Q: What does r2SCAN+rVV10 give for adsorbed CHF3 on a bare monoclinic HfO2 (001) surface (0.95 intact molecules per nm²) (remark: the surface is metastable, as it has a lower form; a bond of the surface opens)?
A: The net Bader charge on the adsorbate is -0.01 e and the vacuum level shift on adsorption is -0.34 eV.

Task: estimate the rev-vdW-DF2 result for Ir(Me-amd)(CO) adsorbed on Si-terminated IrSi(011) (axes b < a < c) precovered with 15.3 Si per nm² (1.57 nm² cell, Me-amd: N,N'-dimethylacetamidinate) (remark: the surface itself rearranges; the layer is metastable).
Answer: net Bader charge on the adsorbate -1.32 e, work function change on adsorption -0.72 eV and highest harmonic wavenumber of the adsorbate 3081 cm-1